Simulation summary

Crystal  Symmetry  Case  Theory  Remark  Result
zinc-blende SiC (3C, F-43m) containing 7.6×10²⁰ As atoms/cm³ in place of 1.56% of the Si atoms  -  periodic array of neutral dopants, at the undoped r2SCAN lattice, no spin-orbit coupling  LAK on r²SCAN geometries  not checked against measurements  EF − E_CBM 0.406 eV
Lu-substituted wurtzite AlN (41.7% cation-site substitution)  -  stress-free, one quasi-random Al28Lu20N48 cell  DFT (PBEsol)  the same calculation in r2SCAN+rVV10 missed its lab check  kt2 (electromechanical coupling) 21.1 %
gas-phase dissociation Hacnac → CH3C(O)CHC(CH3)NH + CH3  -  parent molecule: 4-methylamino-3-penten-2-one  CCSD(T)//ωB97X-D3(BJ)  not checked against measurements  bond dissociation energy at 0 K 3.30 eV
4H-carborundum  -  gold incorporated on the silicon sublattice, on the hexagonal site of Si, net spin 1 μB at charge -2 and 0 μB at charge -3  DD-r²SCAN  such barriers missed their lab check, and real ones can be far lower  height of the crossing point above the initial-state minimum in the configuration coordinate diagram, electron capture at q = -2 0.15 eV; Marcus barrier for electron capture in charge state -2 0.15 eV
F adatom on the Ru(0001) surface with an initial CO areal density of 3.9 nm⁻²  -  1.02 nm² cell  rev-vdW-DF2  -  minimum bond length from adsorbed-species fluorine to surface ruthenium 2.24 Å
the gas-phase dissociative ionization e⁻ + SbClBr2 → SbBr2 + Cl⁺ + 2 e⁻  -  -  CCSD(T)//ωB97X-D3(BJ)  not checked against measurements  thermochemical threshold at 0 K 16.18 eV
hafnium monosilicide  Pnma  migration of a lattice Si atom into a neighboring V_Si site, 2.45 Å jump with fractional vector -0.09, 0.5, 0.28  DFT (r2SCAN)  not checked against measurements  migration energy Em 0.96 eV
amorphous HfO2 with 6.7 OH per nm²  -  reaction O-[C8H11O2Si]* + Hf(NMe2)4 → O-Hf(NMe2)3* + [C8H11O2Si]NMe2* (Hf(NMe2)4 = tetrakis(dimethylamido)hafnium) at a full inhibitor layer of trimethoxy(phenyl)silane (bound by SiPh(OMe)3 + H* → SiC8H11O2* + CH4O; 2.5 per nm²), 1.19 nm² cell, gas at 10 Pa  transition-state theory on optB88-vdW//r²SCAN+rVV10  not checked against measurements; from a constrained structure, not a true saddle; one patch of a glass that a learned potential made; the final products' energy is unknown; with estimated vibrations  log10 of the net rate per site in s⁻¹ at 150 °C, ignoring competing reactions -51.1; log10 of the net rate per site in s⁻¹ at 250 °C, ignoring competing reactions -42.9; log10 of the net rate per site in s⁻¹ at 350 °C, ignoring competing reactions -37.2